{"compound": "monoclinic hafnium(IV) oxide", "system": "complex formed by a Si dopant on a Hf site and Cu in an interstitial position, ground-state structure at each charge state q", "method": "hybrid DFT (HSE06)", "remark": "the supercell may bias an open shell's anisotropy; not checked against measurements", "ε(+3/+2) − E_VBM at ΔV/V = -1.5% (hydrostatic) [eV]": 0.609, "ε(+3/+2) − E_VBM at ΔV/V = +1.5% (hydrostatic) [eV]": 0.719, "thermodynamic transition level ε(+3/+2) relative to the valence band maximum under -2% biaxial strain in the (001) plane [eV]": 0.613, "thermodynamic transition level ε(+3/+2) relative to the valence band maximum under +2% biaxial strain in the (001) plane [eV]": 0.788, "(+3/+2) charge transition level above the VBM at -1% strain under uniaxial stress along [100] [eV]": 0.638, "(+3/+2) charge transition level above the VBM at +1% strain under uniaxial stress along [100] [eV]": 0.672}
{"compound": "monoclinic indium gallium zinc oxide", "space_group": "P2/m, No. 10", "system": "complex formed by a Sn dopant on a Ga site and Zn on the Ga site, no cation disorder, lowest-energy defect geometry at each charge", "method": "hybrid DFT (HSE06)", "remark": "the supercell may bias an open shell's anisotropy; not checked against measurements", "ε(+1/0) − E_VBM at ΔV/V = -1.5% (hydrostatic) [eV]": 0.168, "ε(+1/0) − E_VBM at ΔV/V = +1.5% (hydrostatic) [eV]": 0.273, "thermodynamic transition level ε(+1/0) relative to the valence band maximum under -2% biaxial strain in the (001) plane [eV]": 0.287, "thermodynamic transition level ε(+1/0) relative to the valence band maximum under +2% biaxial strain in the (001) plane [eV]": 0.153, "(+1/0) charge transition level above the VBM at -1% strain under uniaxial stress along [100] [eV]": 0.228, "(+1/0) charge transition level above the VBM at +1% strain under uniaxial stress along [100] [eV]": 0.213}
{"compound": "3C-SiC", "space_group": "F-43m", "system": "Ni on Si's site, in its lowest form at each charge", "method": "hybrid DFT (HSE06)", "remark": "not checked against measurements", "ε(0/-1) − E_VBM at ΔV/V = -1.5% (hydrostatic) [eV]": 0.975, "ε(0/-1) − E_VBM at ΔV/V = +1.5% (hydrostatic) [eV]": 0.921, "charge transition level ε(0/-1) relative to the VBM at -2% biaxial strain in the (001) plane, most favorable defect orientation [eV]": 1.007, "charge transition level ε(0/-1) relative to the VBM at +2% biaxial strain in the (001) plane, most favorable defect orientation [eV]": 0.886, "Fermi level above E_V at which the stable charge state changes between 0 and -1, for the lowest-energy defect orientation at +1% strain under uniaxial stress along [110] [eV]": 0.924}
{"compound": "β-gallium sesquioxide", "space_group": "C2/m, No. 12", "system": "C dopant on an O site, ground-state structure at each charge state q", "method": "hybrid DFT (HSE06)", "remark": "not checked against measurements", "ε(+4/0) − E_VBM at ΔV/V = -1.5% (hydrostatic) [eV]": 2.283, "ε(+4/0) − E_VBM at ΔV/V = +1.5% (hydrostatic) [eV]": 2.328, "thermodynamic transition level ε(+4/0) relative to the valence band maximum under -2% biaxial strain in the (001) plane [eV]": 2.365, "thermodynamic transition level ε(+4/0) relative to the valence band maximum under +2% biaxial strain in the (001) plane [eV]": 2.172, "(+4/0) charge transition level above the VBM at -1% strain under uniaxial stress along [100] [eV]": 2.318, "(+4/0) charge transition level above the VBM at +1% strain under uniaxial stress along [100] [eV]": 2.291}
{"compound": "diamond cubic Si", "space_group": "Fd-3m", "system": "Mg on Si's site, in its lowest form at each charge", "method": "hybrid DFT (HSE06)", "ε(-1/-2) − E_VBM at ΔV/V = -1.5% (hydrostatic) [eV]": 0.782, "ε(-1/-2) − E_VBM at ΔV/V = +1.5% (hydrostatic) [eV]": 0.789, "charge transition level ε(-1/-2) relative to the VBM at -2% biaxial strain in the (001) plane, most favorable defect orientation [eV]": 0.732, "charge transition level ε(-1/-2) relative to the VBM at +2% biaxial strain in the (001) plane, most favorable defect orientation [eV]": 0.651, "Fermi level above E_V at which the stable charge state changes between -1 and -2, for the lowest-energy defect orientation at -1% strain under uniaxial stress along [110] [eV]": 0.745, "Fermi level above E_V at which the stable charge state changes between -1 and -2, for the lowest-energy defect orientation at +1% strain under uniaxial stress along [110] [eV]": 0.771}
{"compound": "beta-trisilicon tetranitride", "system": "complex formed by a P dopant on a Si site and O in an interstitial position, ground-state structure at each charge state q", "method": "hybrid DFT (HSE06)", "remark": "the supercell may bias an open shell's anisotropy; not checked against measurements", "ε(0/-1) − E_VBM at ΔV/V = -1.5% (hydrostatic) [eV]": 1.614, "ε(0/-1) − E_VBM at ΔV/V = +1.5% (hydrostatic) [eV]": 1.619, "thermodynamic transition level ε(0/-1) relative to the valence band maximum under +2% biaxial strain in the (001) plane [eV]": 1.717, "Fermi level above E_V at which the stable charge state changes between 0 and -1, for the lowest-energy defect orientation at -1% strain under uniaxial stress along [100] [eV]": 1.599, "Fermi level above E_V at which the stable charge state changes between 0 and -1, for the lowest-energy defect orientation at +1% strain under uniaxial stress along [100] [eV]": 1.641}
{"compound": "sapphire (aluminum(III) oxide)", "system": "Al vacancy, ground-state structure at each charge state q", "method": "hybrid DFT (HSE06)", "remark": "the supercell may bias an open shell's anisotropy; not checked against measurements", "ε(-1/-2) − E_VBM at ΔV/V = -1.5% (hydrostatic) [eV]": 1.640, "ε(-1/-2) − E_VBM at ΔV/V = +1.5% (hydrostatic) [eV]": 1.620, "thermodynamic transition level ε(-1/-2) relative to the valence band maximum under -2% biaxial strain in the (001) plane [eV]": 1.573, "thermodynamic transition level ε(-1/-2) relative to the valence band maximum under +2% biaxial strain in the (001) plane [eV]": 1.504, "Fermi level above E_V at which the stable charge state changes between -1 and -2, for the lowest-energy defect orientation at -1% strain under uniaxial stress along [100] [eV]": 1.618, "Fermi level above E_V at which the stable charge state changes between -1 and -2, for the lowest-energy defect orientation at +1% strain under uniaxial stress along [100] [eV]": 1.610}
{"compound": "alpha-quartz silicon(IV) oxide", "space_group": "P3_221, No. 154", "system": "Ir dopant on a Si site, ground-state structure at each charge state q", "method": "hybrid DFT (HSE06)", "remark": "the supercell may bias an open shell's anisotropy; not checked against measurements", "ε(0/-1) − E_VBM at ΔV/V = -1.5% (hydrostatic) [eV]": 4.412, "ε(0/-1) − E_VBM at ΔV/V = +1.5% (hydrostatic) [eV]": 4.537, "thermodynamic transition level ε(0/-1) relative to the valence band maximum under -2% biaxial strain in the (001) plane [eV]": 4.283, "thermodynamic transition level ε(0/-1) relative to the valence band maximum under +2% biaxial strain in the (001) plane [eV]": 4.620, "Fermi level above E_V at which the stable charge state changes between 0 and -1, for the lowest-energy defect orientation at -1% strain under uniaxial stress along [100] [eV]": 4.446, "Fermi level above E_V at which the stable charge state changes between 0 and -1, for the lowest-energy defect orientation at +1% strain under uniaxial stress along [100] [eV]": 4.471}